Calculated properties

compound  symmetry  case  functional  remark  cleavage energy E_cl [J m⁻²]
MoSSe  R3m, no. 160  sheet, 1 layer  r²SCAN+D3(BJ)+SOC  -  0.45
MgPSe3  R-3, no. 148  sheet, 2 layers  rVV10  -  0.34
Mo2SSe2Te  Cm  sheet, 2 layers  rVV10  -  0.48
ScTeI  P3m1, no. 156  sheet, 4 layers  r²SCAN+D3(BJ)  -  0.35
Fe2Te  P-3m1  sheet, 2 layers  rVV10  -  0.59
C3NH5Br  P-1  sheet, 2 layers  r²SCAN+rVV10  -  0.35
HfSn2Se6  P-31m, no. 162  sheet, 3 layers  r²SCAN+D3(BJ)  doubtful: two programs disagree under rev-vdW-DF2  0.30
NbS2H  R3m, no. 160  sheet, 3 layers  HSE06+D3  -  0.35